Calculated properties

Compound	Space group	System	Method	Average volume per atom [Å³/atom]
RbBrF₆	#166	+3% (10-10) biaxial strain	TM	16.4
Zn₃Cd₂SSe₄	#160	-	HSE06	24.7
BiCo₄In₄Sb₃	#215	uniaxially strained by -1% along [110]	r2SCAN+SOC	19.7
Mg2GeSe4	Fd-3m	at 1.5 GPa	r2SCAN+D3(BJ)-ATM	22.2